Computed values

formula & space group & method & basal-plane ρe-ph at 300 K [uOhm cm] & phonon contribution to the c-axis resistivity at 300 K [uOhm cm] & λe-ph & electron mean free path (EMFP) at 300 K [nm] \\
\hline
Ag3Lu2Ba & P4/mmm & r2SCAN & 18.03 & 61.41 & 0.373 & 6.631 \\
MoPd2 & R-3m & PBEsol & 14.50 & 25.44 & 0.703 & 4.483 \\